Calculated properties

When a substitutional Cl impurity at the S site in LuSBr in Pmmn, #59 (1 of 8 replaced) is calculated with BEEF-vdW (remark: doubtful: it includes the strain energy of another functional's geometry), the substitution energy is 1.3 eV.

We ran r²SCAN on a substitutional Ta impurity at the Hf site in SnInHf4 in P4/mcc, #124 (1 of 16 replaced) and found that its substitution energy is 0.7 eV.

When a substitutional Sb impurity at the S site (next to 3 Nb) in PtNbS4 in P-3m1, #164 (1 of 16 replaced) is calculated with HSE06+D3(BJ) (remark: doubtful), the substitution energy is 2.0 eV.

When a substitutional Se impurity at the Te site in SnTe2 in Pa-3, #205 (1 of 16 replaced) is calculated with optPBE-vdW (remark: doubtful: it includes the strain energy of another functional's geometry), the substitution energy is 0.0 eV.

We ran PET-OMat-S (machine-learned potential) on a substitutional Pt impurity at the Au site in A15 AuTa3 (1 of 8 replaced) and found that its substitution energy is -1.5 eV.

When a substitutional Hg impurity at the Cu site in CuYSrSeTe2 in Cmcm, #63 (1 of 6 replaced) is calculated with r²SCAN, the substitution energy is 1.4 eV.

We ran GGA-PBEsol on a substitutional Pd impurity at the Au site in Cu13Au2 in P-1, #2 (1 of 4 replaced) and found that its substitution energy is -0.3 eV.

When a substitutional In impurity at the Si site in wurtzite-stannite Cu2MgSiSe4 (1 of 4 replaced) is calculated with rev-vdW-DF2 (remark: doubtful: it includes the strain energy of another functional's geometry), the substitution energy is 0.2 eV.